## the gas-phase dissociative electron attachment e⁻ + AlMe3(NH3) → AlMe3⁻ + NH3
ωB97M-V//ωB97X-D3(BJ) results
remark: not checked against measurements
thermochemical threshold energy at 0 K: 1.16 eV

## dissociative attachment process e + WOI2 → I + WOI⁻ in the gas phase
B2GP-PLYP-D3(BJ)//ωB97X-D3(BJ) results
remark: not checked against measurements; a ground state's spin is unsure
thermochemical threshold energy at 0 K: 1.68 eV